formula & case & method & remark & result \\
\hline
ZrO$_2$ (polar orthorhombic, No. 29) doped with Sc and V on 3.12% and 3.12% of the cation sites respectively & stress-free, one Zr$_{30}$ScVO$_{64}$ SQS, monodomain, 1 = long axis, 3 = polarization direction with fluorite as the nonpolar reference & DFT-PBEsol & not checked against measurements & e33 -1.64 C m⁻²; e31 -2.19 C m⁻²; e32 -2.04 C m⁻²; e15 -0.38 C m⁻²; e24 0.77 C m⁻² \\
Mg and Si co-doped wurtzite Al$_{0.67}$Sc$_{0.33}$N (4.17% and 4.17% of cation sites, respectively) & fully relaxed, single Al$_{28}$Sc$_{16}$Si$_2$Mg$_2$N$_{48}$ SQS, single domain & DFT (LDA) & not checked against measurements & e33 2.81 C m⁻²; e31 -0.79 C m⁻²; e15 -0.27 C m⁻²; effective piezoelectric stress coefficient e$_{31}$,f of a clamped film -2.94 C m⁻² \\
layered La-doped Pca2₁ ZrO$_2$, La on 12.5% of cation sites filling adjacent cation planes ⊥ b in turn, with compensating vacancies on 3.12% of O sites & stress-free Zr$_{28}$La$_4$O$_{62}$ cell, monodomain, 1 = long axis, 3 = polarization direction with fluorite as the nonpolar reference & DFT (LDA) & not checked against measurements; linear only in small strains; functionals disagree widely & e33 -0.49 C m⁻² \\
polar orthorhombic (Pca21) ZrO2 with Ge on 6.25% of the cation sites, with the dopants filling adjacent cation planes in turn, normal to the polar phase's c axis & stress-free, Zr30Ge2O64 cell, single domain, axis 1 the long one and 3 along the polarization as counted from fluorite & DFT (r2SCAN) & not checked against measurements & e33 -1.60 C m⁻²; e31 -2.13 C m⁻²; e32 -2.60 C m⁻²; e15 -0.61 C m⁻²; e24 0.88 C m⁻² \\
wurtzite Al0.75Sc0.25N with Y on 8.33% of the cation sites & (0001) film at +2% biaxial strain, one quasi-random Al32Sc12Y4N48 cell, single domain & r²SCAN+rVV10 & not checked against measurements & e33 2.92 C m⁻²; e31 -0.69 C m⁻²; e15 -0.17 C m⁻²; effective piezoelectric stress coefficient e$_{31}$,f of a clamped film -2.63 C m⁻² \\
Ca and Ta co-doped wurtzite GaN (4.17% and 2.08% of cation sites, respectively) & fully relaxed, single Ga$_{45}$Ca$_2$TaN$_{48}$ SQS, single domain & DFT-PBEsol & not checked against measurements & e33 0.83 C m⁻²; e31 -0.42 C m⁻²; e15 -0.29 C m⁻²; effective piezoelectric stress coefficient e$_{31}$,f of a clamped film -0.66 C m⁻² \\
Dy-doped wurtzite GaN with Dy on 4.17% of cation sites & fully relaxed, single Ga$_{46}$Dy$_2$N$_{48}$ SQS, single domain & DFT-PBEsol & not checked against measurements & e33 0.85 C m⁻²; e31 -0.44 C m⁻²; e15 -0.30 C m⁻²; effective piezoelectric stress coefficient e$_{31}$,f of a clamped film -0.68 C m⁻² \\
La-doped wurtzite Al$_{0.83}$Sc$_{0.17}$N with La on 16.7% of cation sites & fully relaxed, single Al$_{32}$Sc$_8$La$_8$N$_{48}$ SQS, single domain & hybrid DFT (HSE06) & not checked against measurements & e33 1.88 C m⁻²; e31 -0.58 C m⁻²; e15 -0.51 C m⁻²; effective piezoelectric stress coefficient e$_{31}$,f of a clamped film -1.47 C m⁻² \\
Ga-doped polar orthorhombic Hf$_{0.5}$Zr$_{0.5}$O$_2$ (Pca2₁) with Ga on 12.5% of cation sites and charge-compensating vacancies on 3.12% of O sites & (001) thin film under 0% epitaxial strain, equal biaxial, one Hf$_{14}$Zr$_{14}$Ga$_4$O$_{62}$ SQS supercell, single-domain, Cartesian 1 along the longest lattice vector of the polar cell, 3 along +P with fluorite as the zero of polarization & r²SCAN+rVV10 & not checked against measurements & e33 -1.28 C m⁻²; e31 -1.39 C m⁻²; e32 -1.50 C m⁻²; e15 -0.16 C m⁻²; e24 0.59 C m⁻² \\
Ca and Hf co-doped wurtzite AlN (16.7% and 16.7% of cation sites, respectively) & (0001) film, 0% biaxial strain, one Al$_{32}$Ca$_8$Hf$_8$N$_{48}$ SQS, single-domain & DFT-PBEsol & not checked against measurements & e33 1.85 C m⁻²; e31 -0.73 C m⁻²; e15 -0.33 C m⁻²; effective piezoelectric stress coefficient e$_{31}$,f of a clamped film -1.76 C m⁻² \\
Gd-doped wurtzite AlN with Gd on 8.33% of cation sites & (0001) film, -3% biaxial strain, one Al$_{44}$Gd$_4$N$_{48}$ SQS, single-domain & DFT-PBEsol & not checked against measurements & e33 1.09 C m⁻²; e31 -0.77 C m⁻²; e15 -0.61 C m⁻²; effective piezoelectric stress coefficient e$_{31}$,f of a clamped film -1.12 C m⁻² \\
wurtzite AlN with B on 25% of the cation sites & stress-free, one quasi-random Al36B12N48 cell, single domain & hybrid DFT (HSE06) & not checked against measurements & e33 1.16 C m⁻²; e31 -0.65 C m⁻²; e15 -0.18 C m⁻²; effective piezoelectric stress coefficient e$_{31}$,f of a clamped film -1.00 C m⁻² \\
Zn and Ti co-doped wurtzite AlN (8.33% and 8.33% of cation sites, respectively) & (0001) film, -3% biaxial strain, one Al$_{40}$Zn$_4$Ti$_4$N$_{48}$ SQS, single-domain & r²SCAN+rVV10 & not checked against measurements & e33 1.09 C m⁻²; e31 -0.76 C m⁻²; e15 -0.48 C m⁻²; effective piezoelectric stress coefficient e$_{31}$,f of a clamped film -1.08 C m⁻² \\
Ca and Ti co-doped wurtzite AlN (4.17% and 4.17% of cation sites, respectively) & fully relaxed, single Al$_{44}$Ca$_2$Ti$_2$N$_{48}$ SQS, single domain & hybrid DFT (HSE06) & not checked against measurements & e33 1.63 C m⁻²; e31 -0.58 C m⁻²; e15 -0.31 C m⁻²; effective piezoelectric stress coefficient e$_{31}$,f of a clamped film -1.15 C m⁻² \\
La-doped wurtzite Al$_{0.67}$Sc$_{0.33}$N with La on 8.33% of cation sites & (0001) film, +1% biaxial strain, one Al$_{28}$Sc$_{16}$La$_4$N$_{48}$ SQS, single-domain & DFT (r2SCAN) & not checked against measurements & e33 2.57 C m⁻²; e31 -0.59 C m⁻²; e15 -0.34 C m⁻²; effective piezoelectric stress coefficient e$_{31}$,f of a clamped film -2.12 C m⁻² \\
La-doped polar orthorhombic HfO$_2$ (Pca2₁) with La on 6.25% of cation sites and charge-compensating vacancies on 1.56% of O sites & (111) thin film under +1% epitaxial strain, equal biaxial, one Hf$_{30}$La$_2$O$_{63}$ SQS supercell, single-domain, Cartesian 1 along the longest lattice vector of the polar cell, 3 along +P with fluorite as the zero of polarization & r²SCAN+rVV10 & not checked against measurements & e33 -1.38 C m⁻²; e31 -2.05 C m⁻²; e32 -1.63 C m⁻²; e15 -0.36 C m⁻²; e24 0.57 C m⁻² \\
O-deficient orthorhombic Pca2_1 HfO$_2$ with uncompensated vacancies on 1.56% of the O sites & single-domain (111)-oriented film, +2% biaxial strain, Hf$_{32}$O$_{63}$ supercell, axis 1 along the long axis, axis 3 along the polarization referenced to fluorite & DFT (r2SCAN) & not checked against measurements & e33 -1.54 C m⁻²; e31 -2.80 C m⁻²; e32 -1.73 C m⁻²; e15 -0.50 C m⁻²; e24 0.60 C m⁻² \\
polar orthorhombic (Pca21) Hf0.5Zr0.5O2 with Co on 9.38% of the cation sites and compensating vacancies on 4.69% of the O sites & stress-free, one quasi-random Zr15Hf14Co3O61 cell, single domain, axis 1 the long one and 3 along the polarization as counted from fluorite & hybrid DFT (HSE06) & not checked against measurements & e33 -0.68 C m⁻²; e31 -0.05 C m⁻²; e32 -0.92 C m⁻²; e15 0.20 C m⁻²; e24 0.85 C m⁻² \\
polar orthorhombic (Pca21) Hf0.5Zr0.5O2 with Mg on 3.12% of the cation sites and compensating vacancies on 1.56% of the O sites & (111) film at +3% biaxial strain, one quasi-random Zr16Hf15MgO63 cell, single domain, axis 1 the long one and 3 along the polarization as counted from fluorite & DFT-PBEsol & not checked against measurements & e33 -1.24 C m⁻²; e31 -2.65 C m⁻²; e32 -1.94 C m⁻²; e15 -0.38 C m⁻²; e24 0.93 C m⁻² \\
Ca and Hf co-doped wurtzite GaN (8.33% and 8.33% of cation sites, respectively) & fully relaxed, single Ga$_{40}$Ca$_4$Hf$_4$N$_{48}$ SQS, single domain & hybrid DFT (HSE06) & not checked against measurements & e33 1.09 C m⁻²; e31 -0.44 C m⁻²; e15 -0.30 C m⁻²; effective piezoelectric stress coefficient e$_{31}$,f of a clamped film -0.83 C m⁻² \\
Lu-doped wurtzite Al$_{0.67}$Sc$_{0.33}$N with Lu on 8.33% of cation sites & fully relaxed, single Al$_{28}$Sc$_{16}$Lu$_4$N$_{48}$ SQS, single domain & hybrid DFT (HSE06) & not checked against measurements & e33 2.65 C m⁻²; e31 -0.73 C m⁻²; e15 -0.23 C m⁻²; effective piezoelectric stress coefficient e$_{31}$,f of a clamped film -2.60 C m⁻² \\
Na and Sc co-doped wurtzite ZnO (4.17% and 4.17% of cation sites, respectively) & fully relaxed, single Zn$_{44}$Na$_2$Sc$_2$O$_{48}$ SQS, single domain & DFT (LDA) & not checked against measurements & e33 1.40 C m⁻²; e31 -0.66 C m⁻²; e15 -0.50 C m⁻²; effective piezoelectric stress coefficient e$_{31}$,f of a clamped film -1.45 C m⁻² \\
polar orthorhombic (Pca21) HfO2 with Y on 6.25% of the cation sites and Nb on 6.25% of the cation sites & (001) film at 0% biaxial strain, one quasi-random Hf28Y2Nb2O64 cell, single domain, axis 1 the long one and 3 along the polarization as counted from fluorite & DFT (r2SCAN) & not checked against measurements & e33 -1.34 C m⁻²; e31 -2.04 C m⁻²; e32 -1.55 C m⁻²; e15 -0.31 C m⁻²; e24 0.69 C m⁻² \\
B-doped wurtzite AlN with B on 25% of cation sites, filling adjacent (0001) planes one after another & Al$_{36}$B$_{12}$N$_{48}$ supercell, zero stress, monodomain & r²SCAN+rVV10 & not checked against measurements & e33 1.36 C m⁻²; e31 -0.43 C m⁻²; e15 -0.38 C m⁻²; effective piezoelectric stress coefficient e$_{31}$,f of a clamped film -0.81 C m⁻² \\